Calculated properties

compound	case	theory	remark	ETS − EIS, with the reactants adsorbed separately as the initial state [eV]
reaction CHCCHO* + O* → CHCCO* + OH* on the Rh(100) surface	-	rev-vdW-DF2	this method missed its lab check	1.20
reaction Ir(acac)(CO)2* + O* → Ir(CO)2* + CH3C(O)2CHC(CH3)O* on Ir(100)	acac: acetylacetonate	optB88-vdW//rev-vdW-DF2	the same calculation in rev-vdW-DF2 missed its lab check; only an estimate, as no saddle converged	0.91
reaction CHCCHCHCHO* + O* → CHCCHCHCO* + OH* on the Pt(111) surface	-	rev-vdW-DF2	this method missed its lab check	1.37